DFT results

Sn3Si5 (space group P-43m, #215) | PET-OMat-S (machine-learned potential) | incompressibility 61 GPa
MgZn3Sb2S (space group P4/mmm) | r2SCAN | crystal density 4.910 g cm⁻³ | ⟨dNN⟩ 2.664 angstrom | lattice parameter a 5.639 angstrom | unit-cell parameter c 5.276 angstrom | avg. NN distance at the Sb site (6 neighbors) 2.759 angstrom
diamond (carbon), ε_biax = +2% in the (001) plane, all other strains zero | r2SCAN | calculated lowest direct bandgap 5.366 eV; vs experimental value: unstrained C (diamond, Fd-3m): smallest direct gap = 7.02 eV (single crystal, 295 K, reflectance)
MoReS2Se2 (space group P-6m2, #187), under biaxial strain of +0.5% in the (0001) plane | rev-vdW-DF2 | density of electronic states g(E) within roughly 0.2 eV on either side of the Fermi level 0.429 states/eV per atom | total energy per atom referenced to zero strain 0.551 meV atom⁻¹ | mean in-plane stress σ∥ (positive = tensile) 0.814 GPa
rock-salt indium antimonide | LDA | density of electronic states g(E) within roughly 0.2 eV on either side of the Fermi level 0.643 states/eV per atom | average band velocity magnitude at EF 9.959 10⁵ m/s
InScO3 (space group P3m1, #156) | GW (G0W0@PBE) | calculated lowest direct bandgap 3.336 eV
KGdSn2O6 (space group P4/mmm, #123) | WC | maximum local spin moment 7.010 Bohr magnetons
SnO2 (space group R32) | PBE | softest optical mode frequency at q = 0 (negative if unstable) -48.85 cm-1 | mean high-frequency relative permittivity 2.682 | mean long-wavelength refractive index 1.638 | birefringence Δn (ne − no) 0.073; vs experimental value: SnO2 (cassiterite, P42/mnm): size of the birefringence = 0.1 (single crystal, at 589 nm, natural mineral); SnO2 (rutile, P42/mnm): electronic permittivity = 4, refractive index = 2 (approximate)
ZnB2CSi (space group Pmn2_1, #31), under an applied pressure of 3 GPa | PBEsol | largest B–ligand distance in the first coordination shell 2.079 angstrom | volumetric change -5.602 %
MnVAs2Br2 (space group Pm, #6), under an applied pressure of 1.5 GPa | PBEsol | density of electronic states g(E) within roughly 0.2 eV on either side of the Fermi level 0.547 states/eV per atom | degree of spin polarisation around EF -13.48 % | maximum local spin moment 2.708 Bohr magnetons
InBSBr4 (space group F-43m, #216) | PBEsol | crystal density 3.889 g cm⁻³ | ⟨dNN⟩ 2.528 angstrom | lattice parameter a 9.342 angstrom | mean distance between the Br site and its first-shell neighbors 1.990 angstrom
Sr2ZrNbO6 (space group P4/mmm, #123) | MACE-MPA-0 (machine-learned potential) | mean atomic volume 14 Å³/atom